formula, space group, system, experiment, functional, remark, net magnetic moment μ [μ_B/atom]
CrFeS2, "P-3m1, No. 164", -, -, LDA, -, 1.47
ordered Cs2Na0.5Li0.5CoF6, "R3m, No. 160", -, -, PBE0, -, 0.40
VTaO4, "I4_1md, No. 109", -, -, LAK, -, 0.33
β-FeB, Pnma, "(001) surface, 7.9 Å film", -, LDA, -, 0.75
Fe3Ni2, -, "(110)-oriented film, thickness ≈ 8 Å, indexed as {321} in the underlying cubic cell", -, LDA, -, 1.83
CoAl, R-3m, "(11-20) surface, 8.1 Å film", -, PBE, -, 0.36
B2 CoFe, Pm-3m, -, "saturation moment per atom 2.35 μB (CuZn type, 0 K, ordered state)", AM05, -, 2.27
H4FeMnO4, "P2/m, No. 10", "ultrathin sheet, 1-layer", -, PW91, not the ground state, 0.90
FeCo2NiB2, "Fmm2, No. 42", "(110)-oriented surface, 7.2 Å thick layer", -, optB86b-vdW, -, 0.73
WVO4, Pmn21, -, -, SCAN, -, 0.35
CsCl-type HfCo, -, -, -, rev-vdW-DF2, not the ground state, 0.31
Ni, Fm-3m, "(001) surface, 10.6 Å film", -, LDA, doubtful, 0.65
tetrataenite (NiFe), -, "(110)-oriented surface, 7.0 Å thick layer", -, PBEsol, -, 1.66
fcc Co, -, -, saturation moment per atom 1.7 μB (close-packed cubic), RPBE, -, 1.62
Fe2Co4Ni, "C2/m, No. 12", "(100)-oriented surface, 5.0 Å thick layer", -, PBEsol, -, 1.85
Fe3Co, "Immm, No. 71", "(010)-oriented surface, 7.9 Å thick layer", -, r2SCAN, -, 2.53
L12 FeNi3, Pm-3m, "(111) surface, 4.0 Å film", -, PBE, -, 1.16
LiMnVO4, Cmcm, -, -, PBEsol, not the ground state, 0.71
Li2VAlO4, "Pmmn, No. 59", -, -, r²SCAN+D3(BJ), -, 0.25
V3SnO8, "Immm, No. 71", -, -, PBE, -, 0.25
Cr3S4-type Co3Se4, -, "(001)-oriented surface, 15.8 Å thick layer", -, LDA, -, 0.04
TiCrO4, Pmn21, "(100) surface, 4.4 Å film", -, PBEsol, -, 0.33
Mn2GaB, "Pmn2_1, No. 31", -, -, PBEsol, -, 0.95
Mg2CdCu3O6, "Cm, No. 8", -, -, PBE, -, 0.21
RhCoAl2, "P4/mmm, No. 123", -, -, PBE, -, 0.06
bcc Fe, Im-3m, -, saturation moment per atom 2.2 μB (bcc), r2SCAN, -, 2.62
MoNiSi, "F-43m, No. 216", "(110)-oriented surface, 7.8 Å thick layer", -, BLYP, -, 0.14
MnTiP2, "P-3m1, No. 164", -, -, revTPSS, -, 0.68
TiRuO4, Cmmm, -, -, HSE06, -, 0.33
VO2(R), -, "(001)-oriented surface, 7.1 Å thick layer", -, optB86b-vdW+U, -, 0.33
VGe2, "P6_222, No. 180", "(0001)-oriented surface, 8.8 Å thick layer", -, PBEsol, -, 0.27
CaBeTiPb2, "P4/nmm, No. 129", "(100)-oriented surface, 6.7 Å thick layer", -, r2SCAN, -, 0.07